Calculated properties

With DFT-r2SCAN, we obtain for rhombohedral VMn₄Co₁₀Si₅ [R3̄m, rhombohedral] a closest Co–Si contact distance of 2.38 Å, a closest V–Co contact distance of 2.39 Å and a closest Mn–Co contact distance of 2.41 Å.
With DFT-r2SCAN, we obtain for monoclinic Sr₃CaPt₂ [C2/m, monoclinic] a PDOS(EF) of strontium 4d orbitals per eV per atom of Sr of 0.31, a PDOS(EF) of calcium 3d orbitals per eV per atom of Ca of 0.20 and a PDOS(EF) of platinum 5d orbitals per eV per atom of Pt of 0.047.